Calculations on [Co(C2H3O2)2(H2O)4]+ in aqueous media (octahedral, singlet, ligand bound by 2 carboxyl O; ligand, in any protonation state: acetate) with ωB97M-V/SMD//B3LYP-D4 with no outer waters yield a net atomic charge of cobalt from intrinsic atomic orbitals of 1.48 e, a mean intrinsic atomic orbital charge per acetate ligand of -0.54 e, an average intrinsic atomic orbital (IAO) charge per coordinated water molecule of 0.15 e and a maximum hydrogen IAO charge of 0.449 e.